Computed values

Formula & Case & Functional & Remark & Distance from the Pb atom to its nearest neighbour, O (charge 0) [Å] & Displacement of the Pb atom from the lattice site (charge 0) [Å] & Distance from the Pb atom to its nearest neighbour, O (charge -2) [Å] & Displacement of the Pb atom from the lattice site (charge -2) [Å] \\
\hline
anatase TiO₂ & Pb_Ti center & DD-RSH-CAM & this charge state isn't settled & 2.08 & 0.00 & 2.24 & 0.01 \\